Compound  Symmetry  System  Functional  Remark  Result
wurtzite AlN  P63mc  Ca on Al's site, charge +1, spin 1, about Cs symmetry, nucleus: Al with 4 N at 1.85 to 1.94 Å, 1.94 Å from the atom with the most spin, mean of 2 alike  DD-PBE0 on HSE06 geometries  -  e²qQ/h of ²⁷Al 9.40 MHz; atomic spin population (Voronoi partitioning) -0.002 electrons
alpha-alumina  R$\bar{3}$c  Zn-N pair ($\mathrm{Zn_{Al}}$–$\mathrm{N_{O}}$), charge +1, spin 1/2, about C1 symmetry, nucleus: Al with 6 O at 1.83 to 1.99 Å, 2.87 Å from the atom with the most spin  HSE06  this charge is never the stable one  e²qQ/h of ²⁷Al 5.19 MHz; EFG asymmetry (V$_{xx}$ − V$_{yy}$)/V$_{zz}$ 0.63; atomic spin population (Voronoi partitioning) 0.007 electrons; site-projected net spin of s character (PAW sphere) 0.002 electrons; integrated p spin density inside the atomic PAW sphere 0.003 electrons; integrated d spin density inside the atomic PAW sphere 0.002 electrons
bixbyite In2O3  Ia-3  Al on In's site next to Mg on In's site, charge 0, spin 1/2, on the In site with 6 O at a mean 2.18 Å and the In site with 6 O at a mean 2.19 Å, about C1 symmetry, nucleus: Al with 6 O at 1.92 to 2.02 Å, part of the defect, 1.97 Å from the atom with the most spin  HSE06  a lower, rearranged state exists  e²qQ/h of ²⁷Al 4.53 MHz; EFG asymmetry (V$_{xx}$ − V$_{yy}$)/V$_{zz}$ 0.68; atomic spin population (Voronoi partitioning) -0.009 electrons; site-projected net spin of s character (PAW sphere) -0.003 electrons; integrated p spin density inside the atomic PAW sphere -0.004 electrons; integrated d spin density inside the atomic PAW sphere -0.002 electrons
C  Fd-3m  Al on C's site next to a vacancy of C, charge -1, spin 1, about D3d symmetry, nucleus: Al with 6 C at 2.02 Å, part of the defect, 2.02 Å from the atom with the most spin  r2SCAN on HSE06 geometries  -  e²qQ/h of ²⁷Al -0.45 MHz; atomic spin population (Voronoi partitioning) 0.043 electrons
HfZrO$_4$ (HZO)  Pc  La-Al pair ($\mathrm{La_{Hf}}$–$\mathrm{Al_{Hf}}$), polar orthorhombic phase, Hf and Zr in alternate (001) planes, charge -1, spin 1/2, about C1 symmetry, nucleus: Al with 6 O at 1.88 to 2.02 Å, part of the defect, 1.88 Å from the atom with the most spin  DD-PBE0 on HSE06 geometries  this charge is never the stable one  e²qQ/h of ²⁷Al -5.34 MHz; atomic spin population (Voronoi partitioning) -0.010 electrons
rutile tin dioxide  P4$_2$/mnm  Al-Al pair ($\mathrm{Al_{Sn}}$–$\mathrm{Al_{Sn}}$), charge 0, spin 1, about C1 symmetry, nucleus: Al with 6 O at 1.84 to 2.12 Å, part of the defect, 2.12 Å from the atom with the most spin  HSE06  the sign means little, as η is near 1  e²qQ/h of ²⁷Al 4.26 MHz; EFG asymmetry (V$_{xx}$ − V$_{yy}$)/V$_{zz}$ 0.98